Simulation summary

formula & case & method & remark & surface stress component parallel to the 5.01 Å lattice vector (positive = tensile) [N/m] & surface stress σs perpendicular to the 5.01 Å cell vector (negative if compressive) [N/m] & magnitude of the surface shear stress along the 5.01 Å cell edge [N/m] \\
\hline
free-standing (100) slab of polar orthorhombic (Pca21) HfO2 with 4 cation layers & c as the polar axis, uptake of 2 H2O per surface in a 25 Å² cell & r²SCAN+rVV10 & not checked against measurements & 1.24 & -2.45 & 0.87 \\